formula & space group & system & theory & remark & result \\
\hline
ordered Mg₀.₅Zn₀.₅Se & P4̄m2 & - & r2SCAN+rVV10 & - & net spin moment 0.0 μ_B/atom \\
calcium nickel nitride & P4₂/mmc & (001) face, spin-paired calculation & r2SCAN+rVV10 & - & work function φ 2.2 eV \\
CaDySi & Pnma & (112) surface & DFT-r2SCAN & - & work function φ 3.1 eV \\
Cs₂Li₃InO₄ & Ibam & - & an optimally tuned hybrid (PBE-based) & - & tuned percentage of short-range HF exchange 25.6 %; spread of the Wannier function used for tuning 1.35 Å² \\
Ga-doped (10^20 cm⁻³) GeSi with x_Si = 10% and a growth temperature of 800 °C & - & - & VASP (PBEsol) & an upper limit & log10(compensating charge concentration [cm^-3]) 12 \\
europium diselenide & P4/nmm & - & DFT-r2SCAN & - & volumetric mass density 6.98 g/cc; E_compound − E_competing phases 29 meV per atom; atomisation energy per atom 3.99 eV atom⁻¹; D(E_F) 1.25 per eV per atom \\
sodium yttrium sulfide & R3̄m & - & r2SCAN+rVV10 & - & volumetric mass density 3.27 g/cc; E_compound − E_competing phases -150 meV per atom; atomisation energy per atom 5.06 eV atom⁻¹ \\
alpha-SnS & Pnma & - & r2SCAN+rVV10 & - & net spin moment 0.0 μ_B/atom \\
Ra₃In₂O₅I₂ & I4/mmm & - & DFT-HSE06 & - & calculated bandgap 2.1 eV \\
ThMn₂Si₂ & I4/mmm & - & DFT-r2SCAN & - & net spin moment 0.0 μ_B/atom \\
GaN: GaN with 2 Mg added, and 2 Ga and 1 N removed, in charge state −1, structure cb88f5 & - & - & our DFT code (PBEsol) & - & E_rel (start = 0) -0.59 eV \\
Ba₂NbMo₃P₄ & P4₂/mcm & (001) face, same facet, different termination & DFT-PBE & - & surface energy per unit area 1.1 J m⁻² \\